Relaxed structures from a DFT study of SiH3(NiPr2) adsorbed on bare Cu2O(111)

They can include metastable forms and reference structures, such as a clean host or a free molecule. Learned potentials proposed many of the starting structures, and made any amorphous part.

A slab (C6Cu64H17NO32Si), relaxed in r2SCAN+rVV10 with the first 48 atoms held:
121
Lattice="11.9648 0 0 -5.9824 10.3618 0 0 0 30" pbc="T T F"
O 3.5 1.739 5
O 9.482 1.739 5
O 0.509 6.92 5
O 6.491 6.92 5
Cu -1.04 2.603 5.627
Cu 4.942 2.603 5.627
Cu -4.031 7.784 5.627
Cu 1.951 7.784 5.627
Cu 3.378 0.077 5.687
Cu 9.361 0.077 5.687
Cu 2.124 2.662 5.716
Cu 8.107 2.662 5.716
Cu 0.387 5.258 5.687
Cu 6.369 5.258 5.687
Cu -0.867 7.843 5.716
Cu 5.116 7.843 5.716
O 0.505 3.472 6.111
O 6.487 3.472 6.111
O -2.486 8.653 6.111
O 3.496 8.653 6.111
Cu -2.011 4.684 6.224
Cu 3.971 4.684 6.224
Cu -5.002 9.865 6.224
Cu 0.98 9.865 6.224
O -0.15 0.395 7.472
O 5.833 0.395 7.472
O -3.141 5.576 7.472
O 2.841 5.576 7.472
Cu 0.05 3.676 7.914
Cu 6.032 3.676 7.914
Cu -2.941 8.857 7.914
Cu 3.041 8.857 7.914
Cu 1.334 1.229 8.211
Cu 4.325 1.218 8.158
Cu 7.316 1.229 8.211
Cu 10.307 1.218 8.158
Cu -1.658 6.41 8.211
Cu 1.334 6.399 8.158
Cu 4.325 6.41 8.211
Cu 7.316 6.399 8.158
Cu 2.772 3.872 8.253
Cu 8.754 3.872 8.253
Cu -0.219 9.053 8.253
Cu 5.763 9.053 8.253
O 2.842 2.11 8.836
O 8.824 2.11 8.836
O -0.149 7.291 8.836
O 5.833 7.291 8.836
O 5.757 3.735 9.749
O -0.189 3.934 9.738
O -3.307 8.842 9.735
O 2.786 9.107 9.741
Cu 4.296 4.741 10.292
Cu -4.72 9.901 10.303
Cu 1.195 9.867 10.319
Cu 5.691 1.997 10.396
Cu -0.16 2.216 10.437
Cu 1.313 4.825 10.373
Cu 2.84 7.395 10.441
Cu -1.816 9.686 10.438
Cu 4.29 9.986 10.376
Cu 7.248 4.543 10.503
Cu -1.72 4.69 10.464
Cu -3.271 7.134 10.468
Cu 2.778 1.832 10.657
Cu 8.932 2.129 10.667
Cu 5.773 7.023 10.662
Cu -0.058 7.343 10.667
O -0.185 0.476 11.038
O 2.838 5.655 11.03
O 5.624 0.266 11.051
O 8.71 5.43 11.218
O 2.703 1.492 12.485
O 9.066 2.146 12.509
Cu 3.095 4.43 12.451
O 5.663 6.668 12.489
O 0.06 7.428 12.506
Cu 6.039 9.642 12.483
Cu 6.675 0.297 12.628
Cu -1.348 3.13 12.757
Cu 0.125 5.596 12.791
Cu -1.683 7.969 12.806
Cu 9.074 0.345 12.931
Cu 4.255 2.376 12.946
Cu 1.413 2.748 12.854
Cu 7.325 2.655 12.854
Cu 5.575 4.856 12.851
Cu 4.371 7.92 12.895
Cu 1.605 8.349 12.901
Cu -3.424 10.062 12.89
Cu -2.557 5.496 12.955
Cu 7.194 7.586 12.958
O 0.16 3.899 13.417
O 5.744 3.188 13.54
O -3.283 8.393 13.556
O 3.133 9.028 13.589
H -2.037 5.675 14.398
H 7.506 4.799 14.757
H -1.091 2.162 15.046
H 8.387 2.567 15.215
H 9.917 0.712 15.424
Si 8.771 5.212 15.416
C 10.239 1.687 15.8
H 0.026 4.443 16.027
C 9.018 2.551 16.115
H -3.331 6.495 16.137
N 9.361 3.958 16.394
H -0.671 5.974 16.575
H 10.849 1.502 16.687
C -0.392 4.963 16.891
H 7.906 0.918 16.991
C 8.191 1.942 17.242
H 7.284 2.524 17.414
C -1.603 4.217 17.448
H 0.382 5.069 17.654
H -1.26 3.239 17.795
H 8.763 1.909 18.173
H -2.554 5.942 18.362
C -2.215 4.943 18.643
H 8.895 4.391 19.035
H -1.477 5.054 19.441

A slab (C6Cu64H17NO32Si), relaxed in r2SCAN+rVV10 with the first 48 atoms held:
121
Lattice="11.9648 0 0 -5.9824 10.3618 0 0 0 30" pbc="T T F"
O 3.5 1.739 5
O 9.482 1.739 5
O 0.509 6.92 5
O 6.491 6.92 5
Cu -1.04 2.603 5.627
Cu 4.942 2.603 5.627
Cu -4.031 7.784 5.627
Cu 1.951 7.784 5.627
Cu 3.378 0.077 5.687
Cu 9.361 0.077 5.687
Cu 2.124 2.662 5.716
Cu 8.107 2.662 5.716
Cu 0.387 5.258 5.687
Cu 6.369 5.258 5.687
Cu -0.867 7.843 5.716
Cu 5.116 7.843 5.716
O 0.505 3.472 6.111
O 6.487 3.472 6.111
O -2.486 8.653 6.111
O 3.496 8.653 6.111
Cu -2.011 4.684 6.224
Cu 3.971 4.684 6.224
Cu -5.002 9.865 6.224
Cu 0.98 9.865 6.224
O -0.15 0.395 7.472
O 5.833 0.395 7.472
O -3.141 5.576 7.472
O 2.841 5.576 7.472
Cu 0.05 3.676 7.914
Cu 6.032 3.676 7.914
Cu -2.941 8.857 7.914
Cu 3.041 8.857 7.914
Cu 1.334 1.229 8.211
Cu 4.325 1.218 8.158
Cu 7.316 1.229 8.211
Cu 10.307 1.218 8.158
Cu -1.658 6.41 8.211
Cu 1.334 6.399 8.158
Cu 4.325 6.41 8.211
Cu 7.316 6.399 8.158
Cu 2.772 3.872 8.253
Cu 8.754 3.872 8.253
Cu -0.219 9.053 8.253
Cu 5.763 9.053 8.253
O 2.842 2.11 8.836
O 8.824 2.11 8.836
O -0.149 7.291 8.836
O 5.833 7.291 8.836
O 5.7 3.921 9.731
O -3.257 8.923 9.743
O 2.693 9.112 9.724
O -0.178 3.664 9.755
Cu 1.262 4.709 10.295
Cu 7.302 4.681 10.297
Cu -1.774 9.912 10.277
Cu 5.678 2.213 10.438
Cu 4.214 4.813 10.382
Cu -3.162 7.188 10.389
Cu 2.694 7.399 10.431
Cu 4.232 9.86 10.45
Cu 1.21 10.012 10.381
Cu -0.183 1.951 10.472
Cu -1.654 4.523 10.454
Cu -4.734 9.74 10.505
Cu 2.788 1.849 10.663
Cu 8.628 2.158 10.66
Cu -0.202 7.023 10.659
Cu 5.616 7.299 10.659
O 5.662 0.474 11.027
O -3.121 5.458 11.044
O 2.703 5.66 11.033
O 11.742 0.245 11.216
O 2.834 1.496 12.493
O 8.436 2.25 12.495
Cu 2.464 4.478 12.488
O -0.19 6.691 12.489
O 5.395 7.327 12.495
Cu -0.583 9.621 12.453
Cu 7.778 5.488 12.607
Cu 8.371 0.421 12.798
Cu 10.178 2.794 12.804
Cu 7.134 7.844 12.849
Cu 3.852 8.315 12.76
Cu -3.067 10.043 12.846
Cu 1.303 2.42 12.947
Cu 4.126 2.748 12.905
Cu 6.891 3.171 12.893
Cu -0.044 4.898 12.887
Cu 5.388 5.529 12.933
Cu -1.749 7.569 12.938
Cu 1.101 7.943 12.873
Cu 11.052 0.318 12.954
O 2.356 9.091 13.439
O -0.186 3.226 13.546
O -3.244 8.373 13.528
O 5.369 3.852 13.595
H 10.541 0.487 14.4
H -4.926 10.117 14.732
H 3.785 7.375 15.078
H 6.252 7.849 15.232
Si 11.746 0.116 15.403
H 4.769 5.951 15.482
C 4.429 6.928 15.841
H -0.136 1.418 16.095
C 5.632 7.82 16.14
H 2.599 9.547 16.1
N 5.26 9.219 16.423
H 9.199 0.766 16.599
H 3.822 6.747 16.731
C 3.004 10.11 16.944
H 6.796 6.216 17.003
C 6.492 7.235 17.256
H 7.387 7.838 17.409
C 4.268 9.451 17.492
H 2.239 10.187 17.719
H 3.994 8.466 17.875
H 5.937 7.192 18.196
H 11.112 0.894 18.339
C 4.862 10.245 18.652
H 5.76 9.758 19.033
H 4.139 10.329 19.466

A slab (C6Cu64H17NO32Si), relaxed in r2SCAN+rVV10 with the first 48 atoms held:
121
Lattice="11.9648 0 0 -5.9824 10.3618 0 0 0 30" pbc="T T F"
O 3.5 1.739 5
O 9.482 1.739 5
O 0.509 6.92 5
O 6.491 6.92 5
Cu -1.04 2.603 5.627
Cu 4.942 2.603 5.627
Cu -4.031 7.784 5.627
Cu 1.951 7.784 5.627
Cu 3.378 0.077 5.687
Cu 9.361 0.077 5.687
Cu 2.124 2.662 5.716
Cu 8.107 2.662 5.716
Cu 0.387 5.258 5.687
Cu 6.369 5.258 5.687
Cu -0.867 7.843 5.716
Cu 5.116 7.843 5.716
O 0.505 3.472 6.111
O 6.487 3.472 6.111
O -2.486 8.653 6.111
O 3.496 8.653 6.111
Cu -2.011 4.684 6.224
Cu 3.971 4.684 6.224
Cu -5.002 9.865 6.224
Cu 0.98 9.865 6.224
O -0.15 0.395 7.472
O 5.833 0.395 7.472
O -3.141 5.576 7.472
O 2.841 5.576 7.472
Cu 0.05 3.676 7.914
Cu 6.032 3.676 7.914
Cu -2.941 8.857 7.914
Cu 3.041 8.857 7.914
Cu 1.334 1.229 8.211
Cu 4.325 1.218 8.158
Cu 7.316 1.229 8.211
Cu 10.307 1.218 8.158
Cu -1.658 6.41 8.211
Cu 1.334 6.399 8.158
Cu 4.325 6.41 8.211
Cu 7.316 6.399 8.158
Cu 2.772 3.872 8.253
Cu 8.754 3.872 8.253
Cu -0.219 9.053 8.253
Cu 5.763 9.053 8.253
O 2.842 2.11 8.836
O 8.824 2.11 8.836
O -0.149 7.291 8.836
O 5.833 7.291 8.836
O -0.317 3.689 9.731
O 5.774 3.904 9.744
O -3.185 9.118 9.736
O 2.765 8.91 9.751
Cu -1.73 4.736 10.313
Cu 4.19 4.669 10.334
Cu 1.296 9.909 10.289
Cu 1.181 4.514 10.442
Cu 7.276 4.796 10.369
Cu 2.704 7.173 10.4
Cu -3.154 7.401 10.429
Cu -1.681 9.995 10.38
Cu -0.281 1.979 10.451
Cu 5.822 2.192 10.45
Cu 4.255 9.739 10.477
Cu -4.713 9.882 10.461
Cu 8.72 1.83 10.654
Cu 2.908 2.142 10.668
Cu -0.165 7.026 10.662
Cu 5.951 7.293 10.67
O 5.823 0.453 11.049
O -3.186 5.663 11.028
O 2.645 5.444 11.061
O 11.693 0.274 11.189
O 8.58 1.474 12.477
O 2.985 2.208 12.51
Cu 8.967 4.467 12.476
O -0.19 6.696 12.494
O 6.116 7.296 12.514
Cu 0.171 9.611 12.477
Cu 3.696 5.532 12.631
Cu 3.07 0.38 12.787
Cu 1.227 2.722 12.761
Cu -0.428 4.902 12.843
Cu -4.287 8.246 12.786
Cu 10.107 2.406 12.91
Cu 7.3 2.734 12.897
Cu 4.526 3.155 12.889
Cu -1.509 7.925 12.857
Cu 4.417 7.864 12.946
Cu 2.631 10.041 12.905
Cu 0.316 0.152 12.957
Cu 6.09 5.505 12.962
Cu 1.364 7.575 12.984
O -2.788 9.049 13.411
O -0.363 3.215 13.482
O 6.051 3.824 13.597
O 2.837 8.395 13.625
H -5.221 10.179 14.383
H 10.5 0.997 15.042
H 2.151 2.895 15.114
Si 11.706 0.288 15.529
H -0.237 2.95 15.804
H 3.129 0.515 15.878
H 1.674 4.423 15.864
C 1.828 3.357 16.051
H 5.41 9.304 16.057
H -3.731 9.381 16.188
C 0.53 2.723 16.549
N 0.608 1.25 16.623
C -3.285 10.259 16.668
H 2.641 3.263 16.775
H -2.475 9.901 17.307
C 1.669 0.677 17.481
H -0.009 4.402 17.798
H 2.18 1.527 17.939
C 0.092 3.319 17.884
H -0.869 2.905 18.193
H 6.551 9.313 18.207
C -4.905 10.193 18.605
H 0.822 3.118 18.672
H 0.355 0.41 19.182
H -4.117 9.847 19.277

A slab (C6Cu64H17NO32Si), relaxed in r2SCAN+rVV10 with the first 48 atoms held:
121
Lattice="11.9648 0 0 -5.9824 10.3618 0 0 0 30" pbc="T T F"
O 3.5 1.739 5
O 9.482 1.739 5
O 0.509 6.92 5
O 6.491 6.92 5
Cu -1.04 2.603 5.627
Cu 4.942 2.603 5.627
Cu -4.031 7.784 5.627
Cu 1.951 7.784 5.627
Cu 3.378 0.077 5.687
Cu 9.361 0.077 5.687
Cu 2.124 2.662 5.716
Cu 8.107 2.662 5.716
Cu 0.387 5.258 5.687
Cu 6.369 5.258 5.687
Cu -0.867 7.843 5.716
Cu 5.116 7.843 5.716
O 0.505 3.472 6.111
O 6.487 3.472 6.111
O -2.486 8.653 6.111
O 3.496 8.653 6.111
Cu -2.011 4.684 6.224
Cu 3.971 4.684 6.224
Cu -5.002 9.865 6.224
Cu 0.98 9.865 6.224
O -0.15 0.395 7.472
O 5.833 0.395 7.472
O -3.141 5.576 7.472
O 2.841 5.576 7.472
Cu 0.05 3.676 7.914
Cu 6.032 3.676 7.914
Cu -2.941 8.857 7.914
Cu 3.041 8.857 7.914
Cu 1.334 1.229 8.211
Cu 4.325 1.218 8.158
Cu 7.316 1.229 8.211
Cu 10.307 1.218 8.158
Cu -1.658 6.41 8.211
Cu 1.334 6.399 8.158
Cu 4.325 6.41 8.211
Cu 7.316 6.399 8.158
Cu 2.772 3.872 8.253
Cu 8.754 3.872 8.253
Cu -0.219 9.053 8.253
Cu 5.763 9.053 8.253
O 2.842 2.11 8.836
O 8.824 2.11 8.836
O -0.149 7.291 8.836
O 5.833 7.291 8.836
O 5.701 3.922 9.731
O -3.25 8.924 9.745
O 2.69 9.113 9.724
O -0.181 3.668 9.756
Cu 1.259 4.714 10.297
Cu 7.302 4.681 10.298
Cu -1.768 9.914 10.281
Cu 5.678 2.216 10.442
Cu 4.214 4.812 10.382
Cu -3.161 7.189 10.391
Cu 2.694 7.401 10.43
Cu 4.229 9.861 10.447
Cu 1.21 10.014 10.387
Cu -0.182 1.954 10.47
Cu -1.655 4.529 10.457
Cu -4.731 9.738 10.498
Cu 2.785 1.855 10.659
Cu 8.629 2.162 10.659
Cu -0.206 7.035 10.66
Cu 5.612 7.297 10.662
O 5.663 0.478 11.036
O -3.123 5.46 11.049
O 2.703 5.663 11.031
O 11.743 0.243 11.204
O 2.827 1.517 12.485
O 8.442 2.261 12.493
Cu 2.459 4.488 12.49
O -0.201 6.722 12.493
O 5.391 7.324 12.502
Cu -0.603 9.647 12.473
Cu 7.766 5.505 12.604
Cu 8.396 0.433 12.792
Cu 10.183 2.807 12.8
Cu 3.856 8.302 12.803
Cu -3.094 10.067 12.845
Cu 1.289 2.435 12.942
Cu 4.125 2.761 12.904
Cu 6.895 3.18 12.895
Cu -0.052 4.929 12.885
Cu -1.76 7.596 12.947
Cu 7.123 7.857 12.874
Cu 1.098 7.971 12.87
Cu 11.111 0.321 12.961
Cu 5.381 5.535 12.964
O 2.365 9.107 13.436
O -0.189 3.258 13.548
O -3.254 8.402 13.54
O 5.373 3.853 13.604
H 10.668 0.598 14.415
H 6.33 9.03 14.88
H 2.438 1.253 15.055
Si 5.396 10.013 15.476
H -1.355 2.696 15.629
H -3.639 9.231 15.843
H 4.168 9.349 15.971
C 2.418 1.605 16.092
H 1.961 2.597 16.101
H 9.489 1.507 16.34
H 3.453 1.694 16.432
N 0.195 0.64 16.617
C 10.254 2.259 16.564
C 1.634 0.614 16.948
C -3.729 9.586 16.872
H 9.764 3.041 17.147
H -2.721 9.618 17.289
C -0.556 1.672 17.365
H -4.313 8.863 17.444
H 0.152 2.489 17.552
H 1.693 0.939 17.994
H 10.189 0.338 18.55
C 10.934 1.121 18.707
H -0.202 0.691 19.272
H 10.481 1.908 19.314

A slab (C6Cu64H17NO32Si), relaxed in r2SCAN+rVV10 with the first 48 atoms held:
121
Lattice="11.9648 0 0 -5.9824 10.3618 0 0 0 30" pbc="T T F"
O 3.5 1.739 5
O 9.482 1.739 5
O 0.509 6.92 5
O 6.491 6.92 5
Cu -1.04 2.603 5.627
Cu 4.942 2.603 5.627
Cu -4.031 7.784 5.627
Cu 1.951 7.784 5.627
Cu 3.378 0.077 5.687
Cu 9.361 0.077 5.687
Cu 2.124 2.662 5.716
Cu 8.107 2.662 5.716
Cu 0.387 5.258 5.687
Cu 6.369 5.258 5.687
Cu -0.867 7.843 5.716
Cu 5.116 7.843 5.716
O 0.505 3.472 6.111
O 6.487 3.472 6.111
O -2.486 8.653 6.111
O 3.496 8.653 6.111
Cu -2.011 4.684 6.224
Cu 3.971 4.684 6.224
Cu -5.002 9.865 6.224
Cu 0.98 9.865 6.224
O -0.15 0.395 7.472
O 5.833 0.395 7.472
O -3.141 5.576 7.472
O 2.841 5.576 7.472
Cu 0.05 3.676 7.914
Cu 6.032 3.676 7.914
Cu -2.941 8.857 7.914
Cu 3.041 8.857 7.914
Cu 1.334 1.229 8.211
Cu 4.325 1.218 8.158
Cu 7.316 1.229 8.211
Cu 10.307 1.218 8.158
Cu -1.658 6.41 8.211
Cu 1.334 6.399 8.158
Cu 4.325 6.41 8.211
Cu 7.316 6.399 8.158
Cu 2.772 3.872 8.253
Cu 8.754 3.872 8.253
Cu -0.219 9.053 8.253
Cu 5.763 9.053 8.253
O 2.842 2.11 8.836
O 8.824 2.11 8.836
O -0.149 7.291 8.836
O 5.833 7.291 8.836
O -0.447 3.96 9.72
O -3.34 8.944 9.725
O 2.749 8.999 9.75
O 5.861 3.924 9.755
Cu -1.814 9.86 10.249
Cu 5.795 2.145 10.278
Cu -0.353 2.211 10.324
Cu 1.13 4.729 10.325
Cu 2.821 7.237 10.315
Cu 4.307 4.694 10.409
Cu -4.785 9.895 10.371
Cu 1.248 9.877 10.412
Cu 4.22 9.912 10.412
Cu 8.55 2.042 10.646
Cu 2.566 2.351 10.642
Cu 7.269 4.78 10.646
Cu -1.857 4.851 10.552
Cu -3.34 7.298 10.6
Cu -0.376 7.535 10.635
Cu 5.727 7.215 10.659
O 5.669 0.388 10.884
O 2.719 5.477 10.929
O -0.263 0.477 10.989
O -3.261 5.655 11.482
Cu 4.567 1.054 12.282
O 8.16 1.94 12.423
O 2.109 2.703 12.415
O -0.685 7.957 12.406
Cu 1.877 6.182 12.461
O 5.619 7.194 12.491
Cu -2.267 8.881 12.737
Cu 8.419 0.151 12.781
Cu -0.538 0.989 12.752
Cu 6.574 2.775 12.847
Cu 5.5 5.397 12.848
Cu 3.99 7.987 12.828
Cu 7.01 8.38 12.755
Cu 2.184 0.918 12.88
Cu 1.024 8.368 12.92
Cu 3.776 3.225 12.98
Cu 0.724 3.763 12.994
Cu -0.541 6.227 13.009
Cu -3.093 6.095 13.302
O -3.792 9.582 13.437
Cu 9.672 2.239 13.589
O 2.611 8.881 13.552
O 5.329 3.795 13.668
O -0.592 4.642 13.976
H -0.904 1.627 14.138
H 8.937 3.417 14.418
H 7.332 4.692 14.87
Si -1.821 4.242 14.954
H 6.774 7.118 15
H -1.797 8.441 15.022
N -2.835 5.708 15.257
H -0.152 6.736 15.532
H -3.479 8.368 15.523
C 7.724 5.29 15.701
C -2.464 8.156 15.842
C 6.781 6.467 15.879
H 5.769 6.076 16.005
H -1.331 3.657 16.218
C -2.217 6.71 16.232
C -0.716 6.531 16.446
H -2.224 8.803 16.69
H 8.283 3.478 16.795
H -0.437 5.545 16.816
H 7.025 7.069 16.757
C 7.719 4.401 16.942
H 6.688 4.119 17.159
H -2.709 6.513 17.188
H -0.395 7.262 17.19
H 8.117 4.911 17.822

A slab (C6Cu64H17NO32Si), relaxed in r2SCAN+rVV10 with the first 48 atoms held:
121
Lattice="11.9648 0 0 -5.9824 10.3618 0 0 0 30" pbc="T T F"
O 3.5 1.739 5
O 9.482 1.739 5
O 0.509 6.92 5
O 6.491 6.92 5
Cu -1.04 2.603 5.627
Cu 4.942 2.603 5.627
Cu -4.031 7.784 5.627
Cu 1.951 7.784 5.627
Cu 3.378 0.077 5.687
Cu 9.361 0.077 5.687
Cu 2.124 2.662 5.716
Cu 8.107 2.662 5.716
Cu 0.387 5.258 5.687
Cu 6.369 5.258 5.687
Cu -0.867 7.843 5.716
Cu 5.116 7.843 5.716
O 0.505 3.472 6.111
O 6.487 3.472 6.111
O -2.486 8.653 6.111
O 3.496 8.653 6.111
Cu -2.011 4.684 6.224
Cu 3.971 4.684 6.224
Cu -5.002 9.865 6.224
Cu 0.98 9.865 6.224
O -0.15 0.395 7.472
O 5.833 0.395 7.472
O -3.141 5.576 7.472
O 2.841 5.576 7.472
Cu 0.05 3.676 7.914
Cu 6.032 3.676 7.914
Cu -2.941 8.857 7.914
Cu 3.041 8.857 7.914
Cu 1.334 1.229 8.211
Cu 4.325 1.218 8.158
Cu 7.316 1.229 8.211
Cu 10.307 1.218 8.158
Cu -1.658 6.41 8.211
Cu 1.334 6.399 8.158
Cu 4.325 6.41 8.211
Cu 7.316 6.399 8.158
Cu 2.772 3.872 8.253
Cu 8.754 3.872 8.253
Cu -0.219 9.053 8.253
Cu 5.763 9.053 8.253
O 2.842 2.11 8.836
O 8.824 2.11 8.836
O -0.149 7.291 8.836
O 5.833 7.291 8.836
O 5.78 3.864 9.742
O -3.31 8.95 9.735
O 2.642 9.182 9.703
O -0.204 3.723 9.763
Cu 7.349 4.654 10.338
Cu 4.285 4.763 10.317
Cu 2.702 7.44 10.293
Cu -1.815 9.916 10.282
Cu 1.267 4.674 10.37
Cu -3.201 7.218 10.392
Cu 4.175 9.936 10.422
Cu 1.147 10.018 10.408
Cu -0.22 2.037 10.514
Cu 5.673 2.174 10.476
Cu -1.648 4.599 10.488
Cu -4.779 9.816 10.456
Cu 2.717 1.947 10.674
Cu 8.654 2.189 10.654
Cu -0.422 7.118 10.662
Cu 5.551 7.297 10.654
O 2.777 5.686 10.811
O 5.607 0.448 11.092
O -3.124 5.5 11.094
O 11.689 0.308 11.171
O 2.661 1.792 12.506
O 8.475 2.31 12.477
Cu 7.662 5.773 12.549
O -0.672 6.96 12.508
O 5.162 7.33 12.47
Cu 2.707 5.083 12.618
Cu -0.983 9.882 12.626
Cu 8.366 0.462 12.74
Cu 0.324 5.392 12.746
Cu 1.303 3.191 12.846
Cu 3.597 8.254 12.796
Cu 4.091 2.909 12.865
Cu 6.953 3.291 12.857
Cu 0.735 8.117 12.852
Cu -3.395 10.361 12.909
Cu 10.226 2.457 12.979
Cu 5.278 5.564 12.974
Cu -2.212 7.852 12.988
Cu 6.805 8.024 12.958
Cu 5.224 10.269 12.952
O 2.126 9.137 13.362
O 5.42 3.894 13.597
O -3.651 8.721 13.644
H 1.496 4.654 13.672
O -0.149 2.302 13.891
H 5.314 10.041 14.499
Si -0.16 1.126 15.02
H 9.218 0.433 15.148
H 8.747 2.866 15.301
H 1.221 0.919 15.504
H 7.367 1.883 15.813
C 9.289 0.931 16.125
C 8.392 2.167 16.064
N 10.71 1.274 16.306
H -0.826 3.93 16.679
H 0.757 3.146 16.77
H 1.79 9.999 16.948
H 8.363 2.697 17.02
H 3.44 9.391 17.147
C 2.82 10.289 17.163
C -0.194 3.288 17.295
C -0.876 1.948 17.564
H 0.939 0.835 17.968
H 10.156 2.154 18.098
H 8.828 0.348 18.172
H 0.026 3.805 18.231
C -0.017 1.05 18.45
H 11.445 0.102 18.642
H 0.189 1.534 19.407

A slab (C6Cu64H17NO32Si), relaxed in r2SCAN+rVV10 with the first 48 atoms held:
121
Lattice="11.9648 0 0 -5.9824 10.3618 0 0 0 30" pbc="T T F"
O 3.5 1.739 5
O 9.482 1.739 5
O 0.509 6.92 5
O 6.491 6.92 5
Cu -1.04 2.603 5.627
Cu 4.942 2.603 5.627
Cu -4.031 7.784 5.627
Cu 1.951 7.784 5.627
Cu 3.378 0.077 5.687
Cu 9.361 0.077 5.687
Cu 2.124 2.662 5.716
Cu 8.107 2.662 5.716
Cu 0.387 5.258 5.687
Cu 6.369 5.258 5.687
Cu -0.867 7.843 5.716
Cu 5.116 7.843 5.716
O 0.505 3.472 6.111
O 6.487 3.472 6.111
O -2.486 8.653 6.111
O 3.496 8.653 6.111
Cu -2.011 4.684 6.224
Cu 3.971 4.684 6.224
Cu -5.002 9.865 6.224
Cu 0.98 9.865 6.224
O -0.15 0.395 7.472
O 5.833 0.395 7.472
O -3.141 5.576 7.472
O 2.841 5.576 7.472
Cu 0.05 3.676 7.914
Cu 6.032 3.676 7.914
Cu -2.941 8.857 7.914
Cu 3.041 8.857 7.914
Cu 1.334 1.229 8.211
Cu 4.325 1.218 8.158
Cu 7.316 1.229 8.211
Cu 10.307 1.218 8.158
Cu -1.658 6.41 8.211
Cu 1.334 6.399 8.158
Cu 4.325 6.41 8.211
Cu 7.316 6.399 8.158
Cu 2.772 3.872 8.253
Cu 8.754 3.872 8.253
Cu -0.219 9.053 8.253
Cu 5.763 9.053 8.253
O 2.842 2.11 8.836
O 8.824 2.11 8.836
O -0.149 7.291 8.836
O 5.833 7.291 8.836
O 5.688 3.744 9.737
O -0.127 4.001 9.736
O -3.288 8.948 9.739
O 2.852 9.063 9.751
Cu -1.739 4.716 10.311
Cu 1.263 9.845 10.3
Cu -4.727 9.972 10.312
Cu 5.675 2.005 10.384
Cu 7.189 4.59 10.428
Cu -3.292 7.213 10.389
Cu -1.777 9.767 10.43
Cu 4.326 9.999 10.385
Cu -0.102 2.295 10.453
Cu 4.275 4.709 10.457
Cu 1.376 4.828 10.456
Cu 2.903 7.373 10.516
Cu 2.806 1.944 10.662
Cu 9.002 2.247 10.663
Cu 5.834 7.125 10.663
Cu 0.022 7.421 10.668
O 5.712 0.269 11.033
O -0.19 0.557 11.048
O 8.681 5.481 11.043
O 2.863 5.659 11.214
Cu 6.878 0.644 12.477
O 2.78 1.775 12.501
O 9.236 2.453 12.495
Cu -2.147 5.85 12.509
O 5.873 6.971 12.504
O 0.247 7.668 12.5
Cu -5.692 9.96 12.609
Cu 4.399 2.632 12.798
Cu 1.439 3.016 12.796
Cu 5.798 5.138 12.758
Cu 4.559 8.221 12.85
Cu 9.246 0.664 12.947
Cu 7.505 2.942 12.866
Cu -1.248 3.475 12.892
Cu 3.143 5.01 12.948
Cu -4.532 7.866 12.935
Cu -1.484 8.158 12.903
Cu 1.777 8.647 12.855
Cu -3.234 10.338 12.896
Cu 0.22 5.881 12.956
O 5.882 3.452 13.43
O 0.273 4.187 13.549
O 3.312 9.33 13.537
O -3.062 8.679 13.593
H 3.243 4.466 14.388
H 2.744 6.998 14.752
H 6.732 5.472 15.046
H 5.109 7.394 15.239
Si 3.037 5.698 15.406
H 7.487 7.028 15.457
C 6.811 6.247 15.815
H 5.361 3.334 16.003
H 1.862 5.152 16.116
C 5.443 6.848 16.134
N 4.408 5.83 16.395
H 3.686 3.129 16.532
H 7.276 5.8 16.697
C 4.692 3.411 16.862
H 6.27 8.629 17.037
C 5.536 7.856 17.274
C 4.695 4.824 17.439
H 4.571 8.334 17.447
H 4.996 2.683 17.617
H 5.704 5.036 17.799
H 5.853 7.369 18.2
H 2.718 4.723 18.332
C 3.744 4.953 18.626
H 3.763 5.966 19.028
H 4.028 4.258 19.418
